Simulation summary

BaO₄I₂ in Ccce / DFT (r2SCAN) (remark: doubtful) / electron effective mass 1.40 m_0